With r2SCAN meta-GGA, we obtain for Sr3WN4 [Pbca] a ⟨V_Bader⟩(Sr) of 18.7 Å3, a ⟨V_Bader⟩(W) of 12.5 Å3 and a ⟨V_Bader⟩(N) of 20.0 Å3.

Calculations on PaNaCsBr6 [No. 163] with r2SCAN+rVV10 yield a ⟨V_Bader⟩(Cs) of 40.1 Å3, a ⟨V_Bader⟩(Na) of 9.5 Å3, a ⟨V_Bader⟩(Pa) of 20.8 Å3 and a ⟨V_Bader⟩(Br) of 43.6 Å3.

With r2SCAN+rVV10, we obtain for C7H10O4S2 [No. 9] a ⟨V_Bader⟩(C) of 7.9 Å3, a ⟨V_Bader⟩(H) of 6.1 Å3, a ⟨V_Bader⟩(O) of 17.2 Å3 and a ⟨V_Bader⟩(S) of 19.3 Å3.

With r2SCAN+rVV10, we obtain for Rb3PS4 (rubidium tetrathiophosphate) [No. 62] a ⟨V_Bader⟩(Rb) of 28.0 Å3, a ⟨V_Bader⟩(P) of 10.2 Å3 and a ⟨V_Bader⟩(S) of 34.6 Å3.

With r2SCAN meta-GGA, we obtain for PdNa2RbO2 [No. 58] a ⟨V_Bader⟩(Rb) of 26.3 Å3, a ⟨V_Bader⟩(Na) of 9.3 Å3, a ⟨V_Bader⟩(Pd) of 30.1 Å3 and a ⟨V_Bader⟩(O) of 18.8 Å3.

With r2SCAN meta-GGA, we obtain for MgGa2S4 (magnesium thiogallate) [No. 82] a ⟨V_Bader⟩(Mg) of 6.4 Å3, a ⟨V_Bader⟩(Ga) of 12.5 Å3 and a ⟨V_Bader⟩(S) of 31.0 Å3.

With r2SCAN meta-GGA, we obtain for Li2ZnCl4 [Pnma] a ⟨V_Bader⟩(Li) of 3.8 Å3, a ⟨V_Bader⟩(Zn) of 12.4 Å3 and a ⟨V_Bader⟩(Cl) of 30.7 Å3.

With r2SCAN+rVV10, we obtain for Ba3GeAs4 [No. 62] a ⟨V_Bader⟩(Ba) of 28.6 Å3, a ⟨V_Bader⟩(Ge) of 19.1 Å3 and a ⟨V_Bader⟩(As) of 34.1 Å3.